Computed values

Task: estimate the PBEsol result for Si: silicon with 3 Si removed, in charge state −2, structure 6f3b2f.
Answer: net change in energy since the start -1.47 eV